Formula & System & Method & Remark & Initial-state energy (molecule next to the bond) referenced to the free gas and the bare glass [eV] \\
\hline
glassy La2Si2O7 & reaction La-O + H2O → La-OH + H-O of one molecule with one La-O bond, one scissile bond of 2.75 Å picked for a low-energy TS, attacked La centre bearing 8 O, departing O bearing 1 Si and 2 La at 92° and 98° to the scissile bond & r2SCAN on r2SCAN+rVV10 geometries & not checked against measurements; a learned potential made the glass; other bonds change too; the search is unsure in glasses with a metal & -0.67 \\
hydrogenated a-SiC containing 42 atom % H (Si40C44H60 supercell) & reaction Si-C + H2 → Si-H + H-C of one molecule with one Si-C bond, at one 1.97 Å bond picked for a low transition state, with the attacked Si bonded to 3 C and 1 Si, and the leaving C to 2 H and 2 Si at angles of 103°, 110° and 130° to the bond & r2SCAN+rVV10 & not checked against measurements; the glass is a bond-switching model & 0.74 \\
glassy MgSiO3 & reaction Si-O + H2O → Si-OH + H-O of one molecule with one Si-O bond, at a representative 1.62 Å Si–O bond, with the attacked Si coordinated by 4 O, and the leaving O by 1 Si and 2 Mg at 98° and 130° to that bond & PBE0-D3(BJ) on r2SCAN+rVV10 geometries & not checked against measurements; a learned potential made the glass; other bonds change too; the search is unsure in glasses with a metal & -1.14 \\
amorphous organosilicate dielectric (SiCOH) containing one -CH3 group per silicon atom (simulated as Si22C22O33H66) & reaction Si-O + HF → Si-F + H-O of one molecule with one Si-O bond, one bond chosen for a low TS, 1.63 Å long, coordination 3 O + 1 C at the attacked Si and 2 Si at the leaving O, angle at that O 132° & PBE0-D3(BJ) on r2SCAN+rVV10 geometries & not checked against measurements; the glass is a bond-switching model & -0.49 \\
hydrogenated amorphous silicon carbonitride (SiCN:H) with 39% H (modelled as Si36N22C28H54) & reaction Si-CH3 + H2S → Si-SH + CH4 of one molecule with one Si-CH3 bond, at one 1.87 Å bond picked for a low transition state, with the attacked Si bonded to 1 N and 3 C, and the leaving C to 3 H and 1 Si at angles of 111°, 111° and 112° to the bond & rev-vdW-DF2 on r2SCAN+rVV10 geometries & not checked against measurements; the glass is a bond-switching model & -0.28 \\
amorphous Si52N56H16 (a model of Si-rich SiN:H at 13 at.% H concentration) & reaction Si-Si + H2O → Si-OH + H-Si of one molecule with one Si-Si bond, one typical bond, r = 2.34 Å, attacked Si with CN_N = 3 and CN_Si = 1, leaving Si with CN_N = 2 and CN_Si = 2, leaving-atom angles to the bond 98°/118°/121° & r2SCAN on r2SCAN+rVV10 geometries & not checked against measurements; the glass is a bond-switching model & 0.90 \\
a-SiO2 with OH:Si = 1:6 (Si36O75H6 cell) & reaction Si-O + HCl → Si-Cl + H-O of one molecule with one Si-O bond, for one 1.61 Å Si–O bond chosen for its low-energy transition state, attacked Si coordinated by 4 O, leaving O by 2 Si, Si–O–Si angle 140° & r2SCAN on r2SCAN+rVV10 geometries & not checked against measurements; the glass is a bond-switching model & -0.22 \\
7 at.% F-doped silica glass (SiOF) modeled as Si36F8O68 & reaction Si-F + HF → Si-F + HF of one molecule with one Si-F bond, at one 1.58 Å bond picked for a low transition state, with the attacked Si bonded to F at 1.58, O at 1.60, O at 1.61 and O at 1.61 Å, and the leaving F to Si at 1.58 Å, the 1st of 2 such & r2SCAN on r2SCAN+rVV10 geometries & not checked against measurements; the glass is a bond-switching model & -0.33 \\
glassy Si2N2O & reaction Si-O + HF → Si-F + H-O of one molecule with one Si-O bond, attack at the Si of one SiO1N3 unit, 1.64 Å bond taken as typical, leaving O shared by 2 Si with a bridging angle of 122° & PBE0-D3(BJ) on r2SCAN+rVV10 geometries & not checked against measurements; a learned potential made the glass & 0.09 \\
amorphous GeO2 & reaction Ge-O + HF → Ge-F + H-O of one molecule with one Ge-O bond, at one 1.75 Å bond picked as typical, with the attacked Ge bonded to 4 O, and the leaving O to 2 Ge at an angle of 132° to the bond & PBE0-D3(BJ) on r2SCAN+rVV10 geometries & not checked against measurements; a learned potential made the glass & -0.33 \\
glassy Na2Si2O5 & reaction Si-O + H2O → Si-OH + H-O of one molecule with one Si-O bond, at a representative 1.63 Å Si–O bond, with the attacked Si coordinated by 4 O, and the leaving O by 2 Si and 1 Na at 117° and 122° to that bond & r2SCAN+rVV10 & not checked against measurements; a learned potential made the glass; other bonds change too; the search is unsure in glasses with a metal & -0.97 \\
phosphosilicate glass (PSG) with P:Si = 1:8 (Si32P4O74 model) & reaction Si-O + HF → Si-F + H-O of one molecule with one Si-O bond, for one 1.62 Å Si–O bond chosen for its low-energy transition state, attacked Si coordinated by 4 O, leaving O by 2 Si, Si–O–Si angle 132° & PBE0-D3(BJ) on r2SCAN+rVV10 geometries & not checked against measurements; the glass is a bond-switching model & -0.53 \\
BSG (Si30B8O72, B:Si = 4:15) & reaction B-O + NH3 → B-NH2 + H-O of one molecule with one B-O bond, one typical site, d(B–O) = 1.36 Å, ∠B–O–Si = 145°, attacked B coordination 3 O, leaving O coordination 1 B + 1 Si & r2SCAN on r2SCAN+rVV10 geometries & not checked against measurements; the glass is a bond-switching model; other bonds change too & -0.81 \\
OSG network (SiCOH) of composition Si30C10O55H30 with a third as many CH3 groups as silicon atoms & reaction Si-O + H2 → Si-H + H-O of one molecule with one Si-O bond, for one 1.62 Å Si–O bond chosen for its low-energy transition state, attacked Si coordinated by 4 O, leaving O by 2 Si, Si–O–Si angle 122° & r2SCAN+rVV10 & not checked against measurements; the glass is a bond-switching model & -0.09 \\
glassy CaMgSi2O6 & reaction Mg-O + H2O → Mg-OH + H-O of one molecule with one Mg-O bond, at one 2.02 Å bond picked for a low transition state and for a low product, with the attacked Mg bonded to 5 O, and the leaving O to 1 Si, 1 Mg and 1 Ca at angles of 88° and 118° to the bond & PBE0-D3(BJ) on r2SCAN+rVV10 geometries & not checked against measurements; a learned potential made the glass; other bonds change too; the search is unsure in glasses with a metal; includes a lasting rearrangement of the glass & -1.18 \\
silicon oxycarbide (amorphous, 9 at% C, 0 at% H, model formula Si42C10O64) & reaction Si-O + HCl → Si-Cl + H-O of one molecule with one Si-O bond, one bond chosen for a low TS, 1.7 Å long, coordination 3 O + 1 C at the attacked Si and 2 Si at the leaving O, angle at that O 125° & PBE0-D3(BJ) on r2SCAN+rVV10 geometries & not checked against measurements; the glass is a bond-switching model & -0.49 \\
organosilicate glass (SiCOH) with two methyl groups to three Si (modelled as Si27C18O45H54) & reaction Si-O + HBr → Si-Br + H-O of one molecule with one Si-O bond, at one 1.62 Å bond picked as typical, with the attacked Si bonded to 3 O and 1 C, and the leaving O to 2 Si at an angle of 150° to the bond & r2SCAN+rVV10 & not checked against measurements; the glass is a bond-switching model & -0.26 \\
a-SiN:H ([H] = 20 at.%, cell composition Si44N62H26) & reaction Si-N + HF → Si-F + H-N of one molecule with one Si-N bond, single representative site, r(Si–N) = 1.76 Å, 4 N on the attacked Si, 1 H + 2 Si on the leaving N, angles to the bond 103°/121° & r2SCAN on r2SCAN+rVV10 geometries & not checked against measurements; the glass is a bond-switching model & 0.01 \\
amorphous Hf2Si2O5N2 & reaction Hf-O + H2O → Hf-OH + H-O of one molecule with one Hf-O bond, at one 1.96 Å bond picked for a low product, with the attacked Hf bonded to 6 O, and the leaving O to 2 Hf at an angle of 147° to the bond & rev-vdW-DF2 on r2SCAN+rVV10 geometries & not checked against measurements; a learned potential made the glass; other bonds change too; the search is unsure in glasses with a metal & -1.63 \\
amorphous SiBCN with 8% H (modelled as Si28B24N54C8H10) & reaction B-C + H2 → B-H + H-C of one molecule with one B-C bond, at one 1.55 Å bond picked as typical, with the attacked B bonded to 2 N and 1 C, and the leaving C to 2 B and 2 Si at angles of 99°, 111° and 118° to the bond & r2SCAN on r2SCAN+rVV10 geometries & not checked against measurements; the glass is a bond-switching model; this glass's gap and easiest reactions may be those of defects & -0.01 \\
glassy HfSiO4 & reaction Hf-O + HCl → Hf-Cl + H-O of one molecule with one Hf-O bond, single representative site, r(Hf–O) = 2.16 Å, 7 O on the attacked Hf, 1 Si + 2 Hf on the leaving O, angles to the bond 91°/137° & r2SCAN+rVV10 & not checked against measurements; a learned potential made the glass; the search is unsure in glasses with a metal & -0.01 \\
a-SiOCN (11 at.% H, Si40O40N18C10H14 supercell) & reaction Si-O + HF → Si-F + H-O of one molecule with one Si-O bond, one typical scissile bond of 1.63 Å, first coordination shell of the attacked Si: 2 O, 1 N, 1 C, of the leaving O: 2 Si subtending 126° & rev-vdW-DF2 on r2SCAN+rVV10 geometries & not checked against measurements; the glass is a bond-switching model & -0.72 \\
glassy SiO2 & reaction Si-O + HF → Si-F + H-O of one molecule with one Si-O bond, single typical site: bond length 1.63 Å, Si under attack with 4 O neighbors, departing O with 2 Si neighbors and a bond angle of 128° & r2SCAN+rVV10 & not checked against measurements; a learned potential made the glass & -0.45 \\
BPSG (Si28B6P4O75 model, Si:B:P = 14:3:2) & reaction Si-O + HF → Si-F + H-O of one molecule with one Si-O bond, at one Si–O–B site with a 130° angle, chosen for a low-energy product, scissile bond 1.61 Å, 4 O on the attacked Si, 1 B and 1 Si on the leaving O & rev-vdW-DF2 on r2SCAN+rVV10 geometries & not checked against measurements; the glass is a bond-switching model & -0.18 \\
glassy Ta2O5 & reaction Ta-O + NH3 → Ta-NH2 + H-O of one molecule with one Ta-O bond, single typical site: bond length 2.02 Å, Ta under attack with 6 O neighbors, departing O with 2 Ta neighbors and a bond angle of 167° & rev-vdW-DF2 on r2SCAN+rVV10 geometries & not checked against measurements; a learned potential made the glass; other bonds change too; the search is unsure in glasses with a metal & -0.75 \\
a-SiCN:H with 21 at.% H (modeled as Si46N32C26H28) & reaction Si-N + H2O → Si-OH + H-N of one molecule with one Si-N bond, for one typical Si–N bond of length 1.79 Å, Si bound to 3 N and 1 C, departing N bound to 3 Si, Si–N–Si angles of 116° and 120° to this bond & r2SCAN+rVV10 & not checked against measurements; the glass is a bond-switching model; this glass's gap and easiest reactions may be those of defects & -0.58 \\
glassy TiO2 & reaction Ti-O + H2O → Ti-OH + H-O of one molecule with one Ti-O bond, one bond chosen for product stability, 1.82 Å long, coordination 5 O at the attacked Ti and 2 Ti at the leaving O, angle at that O 146° & rev-vdW-DF2 on r2SCAN+rVV10 geometries & not checked against measurements; a learned potential made the glass; other bonds change too; the search is unsure in glasses with a metal & 0.50 \\
glassy Si4O5N2 & reaction Si-N + HF → Si-F + H-N of one molecule with one Si-N bond, one representative bond, length 1.73 Å, reacting Si center with 2 O and 2 N neighbors, departing N with 3 Si at 107° and 129° relative to the bond & r2SCAN+rVV10 & not checked against measurements; a learned potential made the glass & -0.47 \\
glassy Zn2SiO4 & reaction Si-O + HF → Si-F + H-O of one molecule with one Si-O bond, at a representative 1.63 Å Si–O bond, with the attacked Si coordinated by 4 O, and the leaving O by 1 Si and 2 Zn at 122° and 129° to that bond & r2SCAN+rVV10 & not checked against measurements; a learned potential made the glass; other bonds change too; the search is unsure in glasses with a metal; the molecule is no longer intact at the start & 1.15 \\